Computed values

Task: estimate the optB88-vdW//rev-vdW-DF2 result for the reaction MoOCl4* → MoOCl3* + Cl* on Mo(110) precovered with 10.7 O per nm² (1.12 nm² cell) (remark: the same calculation in rev-vdW-DF2 missed its lab check on clean surfaces' barriers; the layer rearranges into a higher form than its reference, and a lower one may exist; an adsorbed state may be short-lived; it may split as it lands; a ligand has nearly left the adsorbed molecule; the layer has a lower arrangement that the search missed; the barrier may be far too high, as the path may not begin at the reactant's lowest pose; a lower path, on which other bonds change too, may exist).
Answer: reverse activation barrier from the separately adsorbed products 1.93 eV

Q: What does optB88-vdW//rev-vdW-DF2 give for the dissociation of adsorbed Al(CH3)3 into adsorbed Al(CH3)2 and CH3 on the Al/Ni-terminated NiAl(110) surface bearing 2.4 acetylacetonate (acac) per nm² (1.64 nm² cell, acac: acetylacetonate) (remark: the same calculation in rev-vdW-DF2 missed its lab check on clean surfaces' barriers)?
A: The reverse activation barrier from the separately adsorbed products is 0.89 eV.

Task: estimate the RPBE//rev-vdW-DF2 result for the reaction SiH2Cl2* → SiHCl2* + H* on Ru/Si-terminated CsCl-type RuSi(110) precovered with 2.1 tmm per nm² (0.97 nm² cell, tmm: trimethylenemethane) (remark: the surface itself rearranges; the layer rearranges into a higher form than its reference, and a lower one may exist).
Answer: reverse activation barrier from the separately adsorbed products 0.88 eV, energy of the transition state relative to the gas-phase reactant 0.23 eV and energy of the transition state less that on the clean surface, both relative to the gas 0.69 eV

Q: What does rev-vdW-DF2 give for the reaction Ir(MeCp)(cod)* → Ir(cyclo[CCH2CH2CHCHCH2CH2CH])(MeCp)* + H* on Ir(111) precovered with 5.0 O per nm² (1.61 nm² cell, cod: 1,5-cyclooctadiene) (remark: this method missed its lab check on clean surfaces' barriers; an adsorbate's ring lies on the surface, and has nearly left its metal)?
A: The reverse activation barrier from the separately adsorbed products is 2.60 eV.

Q: What does RPBE//rev-vdW-DF2 give for CH3OH* → CH3* + OH* on C2H5-precovered Ru(0001) (5.9 C2H5/nm²) (1.02 nm² surface supercell) (remark: the program warned about an electronic state; a lower path, on which other bonds change too, may exist)?
A: The reverse activation barrier from the separately adsorbed products is 2.31 eV and the energy of the transition state relative to the gas-phase reactant is 2.98 eV.

Task: estimate the rev-vdW-DF2 result for the reaction SiH3CH3* → CH3* + SiH3* on Si-terminated IrSi(011) (axes b < a < c) precovered with 4.4 PF3 per nm² (1.57 nm² surface supercell) (remark: this method missed its lab check on clean surfaces' barriers; an adsorbed state may be short-lived).
Answer: reverse activation barrier from the separately adsorbed products 2.33 eV

Q: What does r2SCAN+rVV10//rev-vdW-DF2 give for the splitting of surface-bound Si3H8 into adsorbed SiH3SiH2SiH2 and one hydrogen adatom on the silicon-terminated (111) face of NiSi2 precovered with 15.6 nickel atoms per square nanometer (1.15 nm² surface supercell) (remark: the same calculation in rev-vdW-DF2 missed its lab check on clean surfaces' barriers; an adsorbate has partly split; an adsorbed state may be short-lived)?
A: The reverse activation barrier from the separately adsorbed products is 0.95 eV.

Task: estimate the RPBE//rev-vdW-DF2 result for the reaction SiH2I2* → SiHI2* + H* on Si-terminated tetragonal WSi2(112) precovered with 4.0 N(CH3)2 per nm² (1.24 nm² surface supercell) (remark: the barrier may be too low, as DFT didn't follow the whole path).
Answer: reverse activation barrier from the separately adsorbed products 0.33 eV and energy of the transition state relative to the gas-phase reactant 1.40 eV

Task: estimate the rev-vdW-DF2 result for Si2H6(ad) → SiH3SiH2(ad) + H(ad) on Co/Si-terminated CoSi(100) precovered with CH2CHCH2 at 3.4 × 10¹⁴ cm⁻² (1.17 nm² surface supercell) (remark: this method missed its lab check on clean surfaces' barriers; the layer rearranges into a higher form than its reference, and a lower one may exist).
Answer: reverse activation barrier from the separately adsorbed products 0.03 eV, energy of the transition state relative to the gas-phase reactant -1.59 eV and energy of the transition state less that on the clean surface, both relative to the gas 0.46 eV

Q: What does optB88-vdW//rev-vdW-DF2 give for the decomposition of adsorbed SiH3CH3 to adsorbed SiH2CH3 and adsorbed H on silicon-terminated C54 TiSi2(111) with 5.9 preadsorbed iodine atoms per square nanometer (1.36 nm² surface supercell) (remark: the same calculation in rev-vdW-DF2 missed its lab check on clean surfaces' barriers; the surface itself rearranges; the layer has a lower arrangement that the search missed; the layer rearranges into a higher form than its reference, and a lower one may exist)?
A: The reverse activation barrier from the separately adsorbed products is 0.83 eV.